DFT (r2SCAN) gives a random solid solution of Co0.5Fe0.5Al [Pm-3m] a formation energy per atom of -0.3 eV per atom.
DFT (r2SCAN) gives scandium aluminate perovskite [Pnma] a formation energy per atom of -3.6 eV per atom.